[PBE] InGaP2 (Cm, no. 8), uniaxially strained by +0.75% along [100]: a-axis length = 15.14 Å, unit-cell edge length b = 4.034 Å, unit-cell parameter c = 9.658 Å, crystallographic density Dx = 4.325 g/cm^3, mean distance to the closest neighbouring atom = 2.438 Å, minimum first-shell coordination distance d_min of P = 2.361 Å
[LAK] Ruddlesden–Popper Sr3Ti2O7 (I4/mmm), -2.4% uniaxial strain along [110], other dimensions held: me* = 0.67 m0
[HSE06@PBE] NaLiTaNbO6 (R3, no. 146), uniaxially strained by +1.2% along [0001]: calculated VBM–CBM gap = 6.20 eV
[PBEsol] LiNaCo2O4 (C2/m, no. 12): calculated direct band gap = 0.918 eV